r2SCAN+rVV10 run on a-IZO (Zn:In = 72:28) (remark: a learned potential made the glass) finished: dens. = 6.027 g/cm^3, modulus of elasticity in tension = 99.7 GPa, mean cationic coordination number ⟨CN⟩ = 4.51, mean bond length ⟨d⟩ = 2.041 angstrom, formation energy per atom (E_form) = -1.61 eV per atom
DFT (r2SCAN) run on amorphous Zn64Sn20Si16 oxide (remark: a learned potential made the glass) finished: static relative permittivity = 12.2